According to r²SCAN, Ti₆MoPd (I4/mmm) has a bulk modulus B of 132 GPa.